Computed values

## Co2Ni3As2, (010) film, about 11 Å thick (on the ordered crystal's own axes), with Ru for the outermost Co
N12 results
DOS within ~0.2 eV of E$_{F}$: 1.009 states/eV per atom

## tetragonal Fe$_{3}$Pt$_{2}$Ni intermetallic (space group P4/mmm)
PBEsol results
DOS within ~0.2 eV of E$_{F}$: 0.696 states/eV per atom
spin polarization P close to the Fermi level: -45.45 %
VRH shear modulus G: 110.6 GPa
Hill-averaged Young's modulus: 285.1 GPa
elastic stiffness c11: 437.4 GPa
elastic stiffness c12: 84.70 GPa